First-principles data

Calculations on Cu$_{2}$MnTi$_{2}$O$_{8}$ (space group C2, No. 5) with r2SCAN+U (remark: the magnetic order is undecided) yield a maximum magnetic moment on an individual atom of 2.55 Bohr magnetons, a saturation magnetisation μ_0M_s of 0.00 T and an E(lowest non-FM order) − E(FM) of -22 meV per magnetic atom.
Calculations on Sc$_{3}$MgC (space group Pm-3m, No. 221) with LDA (remark: the magnetic order is undecided) yield a maximum magnetic moment on an individual atom of 0.08 Bohr magnetons, a saturation magnetisation μ_0M_s of 0.08 T, an absolute spin polarisation at the Fermi level of 3 % and an E(lowest non-FM order) − E(FM) of 2 meV per magnetic atom.
Calculations on BaCr$_{2}$VO$_{6}$ (space group C2/m, No. 12) with r2SCAN+U yield a maximum magnetic moment on an individual atom of 2.40 Bohr magnetons, a saturation magnetisation μ_0M_s of 0.00 T and an E(lowest non-FM order) − E(FM) of -22 meV per magnetic atom.
Calculations on Sr$_{8}$MnGe (space group R3m, No. 160) with r2SCAN yield a maximum magnetic moment on an individual atom of 3.92 Bohr magnetons, a saturation magnetisation μ_0M_s of 0.11 T, an absolute spin polarisation at the Fermi level of 28 % and an E(lowest non-FM order) − E(FM) of 31 meV per magnetic atom.
Calculations on Mg$_{3}$NiO$_{4}$ (space group R-3m, No. 166) with r2SCAN+U+rVV10 (remark: the magnetic order is undecided) yield a maximum magnetic moment on an individual atom of 1.69 Bohr magnetons, a saturation magnetisation μ_0M_s of 0.32 T and an E(lowest non-FM order) − E(FM) of 0.0 meV per magnetic atom.
With r2SCAN+rVV10, we obtain for ZnCoS$_{2}$ (space group R3m, No. 160) a maximum magnetic moment on an individual atom of 2.26 Bohr magnetons, a saturation magnetisation μ_0M_s of 0.00 T and an E(lowest non-FM order) − E(FM) of -126 meV per magnetic atom.
Calculations on Zr3Ag (space group Fm-3m) with r2SCAN+rVV10 yield a maximum magnetic moment on an individual atom of 0.69 Bohr magnetons, a saturation magnetisation μ_0M_s of 0.00 T, an absolute spin polarisation at the Fermi level of 0.00 % and an E(lowest non-FM order) − E(FM) of -7.9 meV per magnetic atom.
As measured, KCuF3 (I4/mcm) has an ordered moment of 0.48 μB (polytype a, for Cu). With r2SCAN, we obtain for tetragonal potassium trifluorocuprate(II) (space group I4/mcm, No. 140) a maximum magnetic moment on an individual atom of 0.73 Bohr magnetons, a saturation magnetisation μ_0M_s of 0.00 T and an E(lowest non-FM order) − E(FM) of -52 meV per magnetic atom.
Calculations on cubic perovskite PbMoO$_{3}$ with r2SCAN yield a maximum magnetic moment on an individual atom of 0.84 Bohr magnetons, a saturation magnetisation μ_0M_s of 0.00 T, an absolute spin polarisation at the Fermi level of 0.00 % and an E(lowest non-FM order) − E(FM) of -145 meV per magnetic atom.
Calculations on Ni$_{2}$MnS$_{3}$ (space group Imm2, No. 44) with r2SCAN yield a maximum magnetic moment on an individual atom of 3.78 Bohr magnetons, a saturation magnetisation μ_0M_s of 0.11 T, an absolute spin polarisation at the Fermi level of 98 % and an E(lowest non-FM order) − E(FM) of 25 meV per magnetic atom.
Calculations on Ni2PtSb (space group I4/mmm) with r2SCAN (remark: the magnetic order is undecided) yield a maximum magnetic moment on an individual atom of 0.52 Bohr magnetons, a saturation magnetisation μ_0M_s of 0.00 T, an absolute spin polarisation at the Fermi level of 0.00 % and an E(lowest non-FM order) − E(FM) of -3 meV per magnetic atom.
Calculations on LaRh$_{3}$O$_{6}$ (space group Cmmm, No. 65) with r2SCAN yield a maximum magnetic moment on an individual atom of 0.71 Bohr magnetons, a saturation magnetisation μ_0M_s of 0.00 T, an absolute spin polarisation at the Fermi level of 0.00 % and an E(lowest non-FM order) − E(FM) of -8 meV per magnetic atom.
With r2SCAN, we obtain for LaFeC2 (space group Amm2) a maximum magnetic moment on an individual atom of 1.98 Bohr magnetons, a saturation magnetisation μ_0M_s of 0.00 T, an absolute spin polarisation at the Fermi level of 0.00 % and an E(lowest non-FM order) − E(FM) of -116 meV per magnetic atom.
With r2SCAN, we obtain for Ti$_{3}$Mn$_{2}$Ni$_{5}$Sb$_{5}$ (space group Imm2, No. 44) a maximum magnetic moment on an individual atom of 4.10 Bohr magnetons, a saturation magnetisation μ_0M_s of 0.44 T, an absolute spin polarisation at the Fermi level of 1 % and an E(lowest non-FM order) − E(FM) of 5 meV per magnetic atom.
With r2SCAN, we obtain for dichromium carbide (Cr$_{2}$C) (space group Pbcn, No. 60) a maximum magnetic moment on an individual atom of 1.88 Bohr magnetons, a saturation magnetisation μ_0M_s of 0.00 T, an absolute spin polarisation at the Fermi level of 0.00 % and an E(lowest non-FM order) − E(FM) of -103 meV per magnetic atom.
With HSE06, we obtain for CsVF$_{3}$ (space group Pm-3m, No. 221) a maximum magnetic moment on an individual atom of 2.33 Bohr magnetons, a saturation magnetisation μ_0M_s of 0.00 T and an E(lowest non-FM order) − E(FM) of -24 meV per magnetic atom.
With r2SCAN+U, we obtain for CrNbO4 (space group Pbcn) a maximum magnetic moment on an individual atom of 2.37 Bohr magnetons, a saturation magnetisation μ_0M_s of 0.00 T and an E(lowest non-FM order) − E(FM) of -32 meV per magnetic atom.
Calculations on La6MgIn (space group P4/mmm) with r2SCAN (remark: the magnetic order is undecided) yield a maximum magnetic moment on an individual atom of 0.20 Bohr magnetons, a saturation magnetisation μ_0M_s of 0.01 T and an absolute spin polarisation at the Fermi level of 4 %.
With r2SCAN, we obtain for Cs2Ba3O (space group Pmmn) a maximum magnetic moment on an individual atom of 0.04 Bohr magnetons, a saturation magnetisation μ_0M_s of 0.00 T and an absolute spin polarisation at the Fermi level of 0.00 %.
With r2SCAN, we obtain for LiMgCoNiGe2 (space group Pmm2) a maximum magnetic moment on an individual atom of 1.29 Bohr magnetons, a saturation magnetisation μ_0M_s of 0.00 T, an absolute spin polarisation at the Fermi level of 0.00 % and an E(lowest non-FM order) − E(FM) of -24 meV per magnetic atom.
Calculations on Ta$_{2}$O$_{3}$N (space group Pn-3m, No. 224) with r2SCAN yield a maximum magnetic moment on an individual atom of 0.28 Bohr magnetons, a saturation magnetisation μ_0M_s of 0.19 T, an absolute spin polarisation at the Fermi level of 97 % and an E(lowest non-FM order) − E(FM) of 24 meV per magnetic atom.
Calculations on Lu$_{7}$ThV$_{5}$Re$_{2}$OsB$_{32}$ (space group Pm, No. 6) with HSE06 (remark: the magnetic order is undecided) yield a maximum magnetic moment on an individual atom of 1.21 Bohr magnetons and a saturation magnetisation μ_0M_s of 0.00 T.
With r2SCAN, we obtain for Cs$_{2}$Rb$_{8}$Cr$_{11}$Te$_{16}$ (space group P1, No. 1) a maximum magnetic moment on an individual atom of 3.66 Bohr magnetons, a saturation magnetisation μ_0M_s of 0.03 T and an E(lowest non-FM order) − E(FM) of -47 meV per magnetic atom.
Calculations on BaGd$_{2}$O$_{4}$ (space group Pnma, No. 62) with r2SCAN yield a maximum magnetic moment on an individual atom of 6.85 Bohr magnetons, a saturation magnetisation μ_0M_s of 0.00 T and an E(lowest non-FM order) − E(FM) of -3 meV per magnetic atom.